Within PBEsol on HSE06 geometries, Au on Ge's site in rutile GeO2 (space group P42/mnm) (charge -1, spin 1, about D2h symmetry, nucleus: Ge with 6 O at 1.84 to 1.91 Å, 3.44 Å from the atom with the most spin, mean of 4 alike) is found to have a CQ(⁷³Ge) of 10.3 MHz and a ∫(ρ↑ − ρ↓) dV over the atom's Voronoi cell of 0.002 electrons.